Calculated properties

rhombohedral LaTlSSe (R3m, No. 160) by HSE06 => length of lattice vector a 4.343 Å, unit-cell edge length c 22.79 Å, D_calc 6.080 g/cc, mean distance to the closest neighbouring atom 3.020 Å, average distance between Se and its 6 nearest neighbours 3.161 Å
triclinic CoSnCl4F2 (P-1, No. 2) by HSEsol (remark: doubtful) => hole effective mass (harmonic mean over directions) 2.480 m_0